formula, space group, functional, result
C7H4FeN3O2S2, P-1, r2SCAN+rVV10, shear modulus 4.9 GPa; Young's modulus 12.9 GPa; Poisson ratio 0.33; density 1.99 g/cm³; hydrostatic bulk modulus 11.9 GPa; universal anisotropy index 4.5
Mg2Ni3Ge, R-3m, DFT-r2SCAN, states at the Fermi level 0.38 per eV per atom
CaLa6Y5, C2/m, DFT-r2SCAN, nearest neighbours (Y–Y) 3.62 Å; nearest neighbours (La–Y) 3.66 Å; nearest neighbours (Ca–La) 3.72 Å
La2Co4Ge3As, P4mm, DFT-r2SCAN, volume 17 Å³/atom